Calculated properties

compound; symmetry; method; remark; result
As2F16MgXe2; #55; r2SCAN+rVV10; without LO-TO splitting; highest zone-center phonon 758 cm⁻¹
AgBi5Se8; F-43m; r2SCAN+rVV10 and r2SCAN; -; mean longitudinal polar phonon 19 meV